Calculated properties

TiMo2 in P-3m1, No. 164, (10-10) facet, film thickness 7.6 Å
functional: DFT (PBEsol)
average DOS within approximately ±0.2 eV of the Fermi level: 0.912 states/eV per atom

ordered Ba0.5Sr0.5PdP in P-3m1, No. 164
functional: DFT (r2SCAN)
average DOS within approximately ±0.4 eV of the Fermi level: 0.520 states/eV per atom

BaAg3Sb2 in C2/m, No. 12, (110) facet, film thickness 13.2 Å
functional: DFT (LDA)
remark: doubtful: it includes the strain energy of another functional's geometry
surface energy per unit area: 0.8 J/m2

VPt2S6 in P-3m1, No. 164, antimony atom occupying a vanadium lattice site, 1 out of 4
functional: EV93
average DOS within approximately ±0.4 eV of the Fermi level: 0.313 states/eV per atom
spin polarization near E_F: 57.56 %
total spin magnetic moment of the cell: 3.563 Bohr magnetons
highest spin moment of any atom: 1.294 Bohr magnetons

Ti2Au in I4/mmm, No. 139, (001) facet, film thickness 16.7 Å
functional: HSE03
calculated E_gap: 0.0 eV

Y2IrPdC in P4/mmm, No. 123
functional: DFT (r2SCAN)
average DOS within approximately ±0.4 eV of the Fermi level: 0.387 states/eV per atom

WAlO4 in C2/m, Fe substituting for Al, 1 in 8
functional: hybrid DFT (HSE06)
remark: doubtful: the cells may differ in a second way, such as a distortion that only some of them made, so their differences needn't come from the stated change
calculated width of the largest electronic gap close to E_F: 0.979 eV
calculated energy gap between occupied and unoccupied states: 0.979 eV

Nb5Ir7 in Pmm2, No. 25
functional: DFT (r2SCAN)
average DOS within approximately ±0.4 eV of the Fermi level: 0.762 states/eV per atom